First-principles data

With PBE+D3(BJ), we obtain for In₂Sb₂S₃Se₃ (space group R3m, rhombohedral) (under 1 GPa pressure) a harmonic average of the effective mass of holes over crystal directions of 0.580 m_e.
With PET-OMAD-S+D3(BJ) (machine-learned potential), we obtain for Ge₃Si₃N₈ (space group R3̄m, rhombohedral) an elastic modulus C44 of 188.2 GPa, a ν_VRH of 0.193, an empirically predicted hardness HV of 31.51 GPa, an aggregate compressional wave velocity VP of 9.978 km/s, a transverse sound velocity vt of the polycrystalline aggregate of 6.155 km/s and a Debye temperature derived from elastic moduli of 974.8 K.
With r²SCAN, we obtain for Ba₂RhCrO₅ (space group Fmmm, orthorhombic) a net spin moment of 0.1 μ_B/atom.
Calculations on SnPBr (space group P3m1, trigonal) (under 2 GPa pressure) with HSE06@PBE yield a calculated smallest valence-to-conduction band gap at the same k-point of 1.779 eV.
With HSE06, we obtain for an ultrathin sheet of HfSnTe₂Se₂ (remark: doubtful: this k-mesh is coarse for a metal) an E_vac − EF of 5.8 eV.
Calculations on 4H-zinc sulfide with PBEsol yield a calculated energy gap of 2.1 eV. In experiments on ZnS (P63mc), the band gap is 3.85 eV (4H).
Calculations on CsCl-type potassium iodide with GW (G0W0 from PBEsol) yield a calculated energy gap of 5.3 eV. Experiment gives KI (phase not stated) a band gap of 6.31 eV (10 K).
Calculations on TaVRe₂ (space group P2/m, monoclinic) with rev-vdW-DF2 (remark: doubtful: it includes the strain energy of another functional's geometry) yield a formation energy per atom of -0.2 eV/atom.